Computed values

[HSE06 ΔSCF on r2SCAN+rVV10 geometries] F-terminated amorphous HfO2 (6.7 F nm⁻²), surface Hf atom (bonded to 5 O and F, and to O of the adsorbate; 3.4 Å below the adsorbate-free surface's top heavy atom) beside intact adsorbed MoO2Cl2, coverage 0.84 per nm² (remark: its lab check passed, but had no case like this; one small patch, and a learned potential made the glass; the surface is metastable, as it has a lower form; at best metastable, as a reacted form is lower; less sure for a transition metal in a compound): Hf 4f7/2 chemical shift referenced to the substrate's own Hf 4f7/2 line = 0.52 eV